Simulation summary

Q: What does r2SCAN+rVV10 give for LaAlO₃ (101̄4) with a CuPd (110) overlayer (remark: this method failed a lab check: a work of adhesion's change between two substrates)?
A: The W_sep is 1.43 J m⁻², the adhesion work (no more than twice the surface energy of the metal) is 1.43 J m⁻² and the contact angle (CA) is 106 degrees.

Task: estimate the r2SCAN+rVV10 result for Pnma GeS(100) on Immm LiC(011).
Answer: W_sep 0.36 J m⁻², closest atomic contact across the interface 2.18 Å and interface dipole potential 1.01 eV

Q: What does r2SCAN+rVV10 give for R3̄ CaSnF₆ (011̄2) with a Cmcm ScGe (001) overlayer (remark: this method failed a lab check: work of separation)?
A: The W_sep is 1.60 J m⁻².

Task: estimate the r2SCAN+rVV10 result for Ti-terminated Ti₃SiC₂ (0001) with a Cu₃Au (111) overlayer.
Answer: W_sep 3.97 J m⁻², adhesion work (no more than twice the surface energy of the metal) 3.26 J m⁻², contact angle (CA) 0 degrees and interfacial distance 2.14 Å

Q: What does r2SCAN+rVV10 give for R-3m Ti8C5(01-12) on P4/mmm FePt(001)?
A: The W_sep is 3.83 J m⁻², the closest atomic contact across the interface is 2.18 Å and the work function of the film minus that of the substrate is -1.52 eV.

Q: What does r2SCAN+rVV10 give for R3m InSe (0001) with a R3̄m Ge₄As₂Te₇ (0001) overlayer?
A: The W_sep is 0.29 J m⁻², the closest atomic contact across the interface is 3.97 Å and the interface dipole potential is -0.14 eV.

Q: What does r2SCAN+rVV10 give for P-3m1 SrMg2N2(0001) on R-3m Sb2Te3(0001)?
A: The W_sep is 0.49 J m⁻², the closest atomic contact across the interface is 2.99 Å and the interface dipole potential is -0.71 eV.

Q: What does r2SCAN+rVV10 give for Fm3̄m Cu (100) with a Fd3̄m PrPt₂ (100) overlayer?
A: The W_sep is 2.96 J m⁻², the closest atomic contact across the interface is 2.51 Å and the work function of the film minus that of the substrate is -0.37 eV.

Task: estimate the r2SCAN+rVV10 result for Fm3̄m PtSn₂ (111) with a Pm3̄m TaIr₃ (111) overlayer.
Answer: W_sep 2.42 J m⁻², closest atomic contact across the interface 2.63 Å and work function of the film minus that of the substrate 1.20 eV

Task: estimate the r2SCAN+rVV10 result for P-31m Ta2N(11-2-1) on Fm-3m TbAs(100).
Answer: W_sep 2.01 J m⁻², closest atomic contact across the interface 2.47 Å and work function of the film minus that of the substrate 0.34 eV

Task: estimate the r2SCAN+rVV10 result for I4/mmm WSi₂ (101) with a P6/mmm YCu₅ (112̄1) overlayer.
Answer: W_sep 3.26 J m⁻², closest atomic contact across the interface 2.28 Å and work function of the film minus that of the substrate -1.15 eV

In experiments on Sn on BN (cubic), the work of adhesion is 0.115 J/m² (1373 K, liquid metal, in vacuum, contact angle).
Task: estimate the r2SCAN+rVV10 result for Sn(100) on BN(110) (zinc blende structure) (remark: this method failed its lab check).
Answer: W_sep 0.41 J m⁻², adhesion work (no more than twice the surface energy of the metal) 0.41 J m⁻² and contact angle (CA) 108 degrees

Task: estimate the r2SCAN+rVV10 result for Pm3̄m FeCo (110) with a P6₃/mcm Zr₅Si₃ (101̄0) overlayer.
Answer: W_sep 4.19 J m⁻², closest atomic contact across the interface 2.42 Å and work function of the film minus that of the substrate -0.59 eV

Q: What does r2SCAN+rVV10 give for R3̄m PdCoO₂ (0001) with a P4/mmm NbIr (101) overlayer?
A: The W_sep is 5.62 J m⁻², the closest atomic contact across the interface is 2.69 Å and the work function of the film minus that of the substrate is -0.06 eV.

Q: What does r2SCAN+rVV10 give for P6/mmm YSi₂ (112̄0) with a P6₃/mmc Ru (0001) overlayer?
A: The W_sep is 3.60 J m⁻², the closest atomic contact across the interface is 2.38 Å and the work function of the film minus that of the substrate is 1.36 eV.

Q: What does r2SCAN+rVV10 give for R3m MoS₂ (0001) with an I4/mmm WSi₂ (101) overlayer (remark: this method failed a lab check: work of separation)?
A: The W_sep is 0.39 J m⁻².

Task: estimate the r2SCAN+rVV10 result for Pmc2₁ AlGaN₂ (100) [wurtzite (11-20)] with a Fm3̄m MgS (100) overlayer.
Answer: W_sep 2.47 J m⁻², closest atomic contact across the interface 2.07 Å and interface dipole potential -0.70 eV

Task: estimate the r2SCAN+rVV10 result for P6₃/mmc WS₂ (0001) with a P6₄22 TaSi₂ (0001) overlayer (remark: this method failed a lab check: work of separation).
Answer: W_sep 0.68 J m⁻²

Q: What does r2SCAN+rVV10 give for P3̄m1 BaMg₂P₂ (0001) with a P6₃/mmc InSe (0001) overlayer?
A: The W_sep is 0.33 J m⁻², the closest atomic contact across the interface is 2.85 Å and the interface dipole potential is 0.17 eV.

Task: estimate the r2SCAN+rVV10 result for Ia-3 Gd2O3(110) on Pa-3 MgSe2(110).
Answer: W_sep 1.09 J m⁻², closest atomic contact across the interface 1.92 Å and interface dipole potential -2.09 eV

Q: What does r2SCAN+rVV10 give for P2₁/c Ca₃WO₆ (001) with a Pnma Sr₂Sn (001) overlayer?
A: The W_sep is 0.97 J m⁻², the closest atomic contact across the interface is 2.44 Å and the interface dipole potential is -0.01 eV.

Task: estimate the r2SCAN+rVV10 result for BeAl₂O₄ (100) with an Al (111) overlayer (remark: this method failed a lab check: a work of adhesion's change between two substrates).
Answer: W_sep 1.35 J m⁻², adhesion work (no more than twice the surface energy of the metal) 1.35 J m⁻² and contact angle (CA) 72 degrees

Task: estimate the r2SCAN+rVV10 result for C2/m TaSb2(10-1) on P63/mmc MoS2(0001) (remark: this method failed a lab check: work of separation).
Answer: W_sep 0.30 J m⁻²

Q: What does r2SCAN+rVV10 give for P2₁/m ZrSe₃ (001) with a F4̄3m TmNiSb (110) overlayer?
A: The W_sep is 1.12 J m⁻², the closest atomic contact across the interface is 2.43 Å and the interface dipole potential is -1.02 eV.